## tetragonal P4mm PbTiO3(001) ferroelectric capacitor with Rh(001) electrodes under short-circuit boundary conditions, 16 cation planes, TiO2/PbO terminated (bottom/top), fcc Rh electrodes strained to the film, abrupt monodomain model, P pointing toward the top interface, planes counted from the interface P points away from
r²SCAN+rVV10 results
remark: not checked against measurements
out-of-plane polar cation–anion displacement δz in cation plane 13: 0.34 Å
out-of-plane polar cation–anion displacement δz in cation plane 14: 0.48 Å
out-of-plane polar cation–anion displacement δz in cation plane 15: 0.35 Å
out-of-plane polar cation–anion displacement δz in cation plane 16: 0.49 Å

## a shorted capacitor of tetragonal (P4mm) PbZr0.5Ti0.5O3 (001) between Ir(001) electrodes, 17 cation planes thick, ending in (Zr,Ti)O2, ordered alloy, fcc Ir strained to fit the film, abrupt single-domain model, planes counted from the interface that the polarization points away from
r²SCAN+rVV10 results
remark: not checked against measurements
out-of-plane polar cation–anion displacement δz in cation plane 13: 0.32 Å
out-of-plane polar cation–anion displacement δz in cation plane 14: 0.42 Å
out-of-plane polar cation–anion displacement δz in cation plane 15: 0.32 Å
out-of-plane polar cation–anion displacement δz in cation plane 16: 0.38 Å
out-of-plane polar cation–anion displacement δz in cation plane 17: 0.33 Å

## a shorted capacitor of tetragonal (P4mm) BaTiO3 (001) between Pt(001) electrodes, 17 cation planes thick, ending in TiO2, fcc Pt strained to fit the film, abrupt single-domain model, with Hf in place of all the outermost cations at its top interface, polarized toward the top interface, planes counted from the interface that the polarization points away from
r²SCAN+rVV10 results
remark: not checked against measurements
out-of-plane polar cation–anion displacement δz in cation plane 13: 0.15 Å
out-of-plane polar cation–anion displacement δz in cation plane 14: 0.13 Å
out-of-plane polar cation–anion displacement δz in cation plane 15: 0.15 Å
out-of-plane polar cation–anion displacement δz in cation plane 16: 0.11 Å
out-of-plane polar cation–anion displacement δz in cation plane 17: 0.34 Å